Simulation summary

1. ferroelectric orthorhombic (Pca2_1) Hf0.5Zr0.5O2(001) sandwiched between RuAl(110) electrodes under short-circuit conditions, 8 cation planes thick, ordered alloy, CsCl-type RuAl strained to fit the film, abrupt single-domain model, polarization counted from cubic fluorite, with 1 O removed for each outermost cation at its top interface, polarized away from the top interface, at the interface that the polarization points toward: r2SCAN+rVV10 (remark: not checked against measurements; the film reconstructed here) areal density of contacts from the film's O to the electrode's Al 5.0 per nm², shortest length of contacts from the film's O to the electrode's Al 1.82 Å, mean length of contacts from the film's O to the electrode's Al 1.92 Å, areal density of contacts from the film's O to the electrode's Ru 5.0 per nm², shortest length of contacts from the film's O to the electrode's Ru 2.18 Å, mean length of contacts from the film's O to the electrode's Ru 2.25 Å